{"formula": "a-InGaZnO4 (cooling rate 270 K/ps)", "case": "O atom (bonded to 1 In and 3 Zn; 3.99 Å from the defect) at an O vacancy with one H 3.5 Å away (charge -1; as H on metal; the missing O was bonded to 1 In and 3 Zn; the metals nearest to the vacant site are In at 1.6 Å, In at 1.8 Å, Zn at 2.0 Å, Zn at 3.6 Å and In at 3.9 Å)", "xc": "r²SCAN", "remark": "such values missed their lab check; a learned potential made the glass; metals trap two of the electrons, and in HSE06 such forms are almost never as stable as charge +1; includes a lasting rearrangement of the glass", "¹⁷O C_Q [MHz]": 2.10, "quadrupolar asymmetry parameter ηQ": 0.03}
{"formula": "InAs", "sg": "F-43m", "case": "under a constant hydrostatic pressure of 4 GPa, in shear on (111) along [11-2], other stresses relaxed, stress and strain counted from the hydrostatic state", "xc": "r²SCAN", "shortest interatomic distance d(In–As) at the highest stress for pairs that were neighbours before straining [Å]": 2.59, "length of the longest original In–As bond at the stress maximum [Å]": 2.64}
{"formula": "amorphous Ga2O3 network", "case": "reaction Ga-O + H2 → Ga-H + H-O of one molecule with one Ga-O bond, at one 1.79 Å bond picked for a low transition state, with the attacked Ga bonded to 4 O, and the leaving O to 2 Ga at an angle of 103° to the bond", "xc": "PBE0-D3(BJ) on r2SCAN+rVV10 geometries", "remark": "the same calculation in r2SCAN+rVV10 missed its lab check on reaction energies; a learned potential made the glass; other bonds change too; the search is unsure in glasses with a metal; reducing the cations instead may be far more favourable; includes a lasting rearrangement of the glass", "reaction energy relative to the gas-phase molecule and the pristine glass (negative = exothermic) [eV]": -0.32}
{"formula": "ZrSiO4", "sg": "I41/amd", "case": "vacancy of Zr, net spin 0 μB at charge 0 and 1 μB at charge -1, in a metastable form at charge -1", "xc": "HSE", "remark": "a lower electronic state was found; one charge is never the lowest (negative U); such energies were too low in their lab check", "Eem for electron capture at q = 0 (vertical, if radiative) [eV]": 0.44, "vertical photoionization energy for hole emission from charge state 0 [eV]": 6.02}
{"formula": "amorphous 2:1:2 indium-gallium-zinc oxide", "case": "Zn atom (neighbours O at 1.87, 1.94, 1.99 and 2.23 Å; nearest metal Zn at 2.62 Å), defect-free, quenched sample 5", "xc": "r²SCAN", "remark": "not checked against measurements; a learned potential made the glass", "initial-state Zn 1s core-level shift (CLS) from the mean Zn binding energy in the defect-free film [eV]": 0.32}
{"formula": "gas-phase ion-pair formation e⁻ + ZrCl2(OiPr) → ZrCl2⁻ + OiPr⁺ (rearranged) + e⁻", "xc": "CCSD(T)//ωB97X-D3(BJ)", "remark": "not checked against measurements", "Eth (thermochemical, 0 K) [eV]": 9.61}
{"formula": "hafnium zirconium oxide HfZrO4", "sg": "Pc", "case": "complex formed by Mg replacing Hf and Ti replacing Hf, an ordered alloy, in its lowest form at each charge", "xc": "r²SCAN", "remark": "the pair may not be bound; not checked against measurements", "defect relaxation volume in charge state -3 at EF = E_VBM [Å³]": 2.9, "charge-state -3 relaxation volume, Fermi level pinned to the conduction band edge [Å³]": -3.3}
{"formula": "CH2 adsorbed on Ru(0001) precovered with 1.9 (Cp) per nm²", "case": "1.59 nm² cell", "xc": "r2SCAN+rVV10//rev-vdW-DF2", "remark": "the same calculation in rev-vdW-DF2 missed its lab check on clean surfaces; the clean surface's cell may differ in width", "ΔE_ads relative to the clean surface (positive = weaker adsorption) [eV]": 0.11}
{"formula": "4H-SiC (space group P6₃mc) in which Be replaces 2.78% of the Si atoms (1.3×10²¹ cm⁻³)", "case": "periodic array of neutral dopants, site beside 4 C (hexagonal), at the undoped r2SCAN lattice, site symmetry 3m, no spin-orbit coupling", "xc": "TASK on r2SCAN geometries", "remark": "not checked against measurements; another form is close in energy, and other methods may prefer it", "total magnetic moment per dopant [μB]": 0.42, "Be magnetic moment [μB]": 0.02, "magnetic moment μNN on the neighbors of Be [μB]": 0.17}
{"formula": "elementary reaction CH3NCCH* → CH3N* + CHC* on the Sc–Si termination of ScSi(010) (indices for a cell with c < a < b)", "xc": "RPBE//rev-vdW-DF2", "remark": "not checked against measurements", "energy of reaction with all species adsorbed separately [eV]": 0.96}
{"formula": "perovskite BaTiO3 with 1 La for Ba and 1 Na for Ba in 8 formula units", "case": "lowest arrangement found, stress-free, space group Cm, pseudocubic axes a ≤ b ≤ c, single domain at 0 K and fixed strain", "xc": "DFT-LDA", "remark": "the same calculation in r2SCAN+rVV10 missed its lab check; functionals disagree over twofold along one direction; the cell is polar, so this may be a frozen ferroelectric's response", "average static dielectric constant": 189, "static dielectric tensor component εaa": 306, "b-axis static dielectric constant": 130, "zero-frequency relative permittivity for E ∥ c": 130}
{"formula": "protonolysis reaction RhCl3 + CH3C(O)OH → Rh(CH3C(O)O)Cl2 + HCl in the gas phase", "xc": "transition-state theory with Eckart tunneling on CCSD(T)//ωB97X-D3(BJ)", "remark": "the same calculation in ωB97M-V missed its lab check on rates; a ground state's spin is unsure; needs a change of spin, so may be far slower; overstated, as the saddle lies below the reactants; its basis overbinds saddles with such heavy atoms, so the barrier is probably too low", "log10 of the high-pressure-limit rate constant (cm³ molecule⁻¹ s⁻¹) for the singlet pathway at 100 °C": -11.3, "log10 of the high-pressure-limit rate constant (cm³ molecule⁻¹ s⁻¹) for the singlet pathway at 200 °C": -12.1, "log10 of the high-pressure-limit rate constant (cm³ molecule⁻¹ s⁻¹) for the singlet pathway at 300 °C": -12.6, "log10 of the high-pressure-limit rate constant (cm³ molecule⁻¹ s⁻¹) for the singlet pathway at 400 °C": -12.9}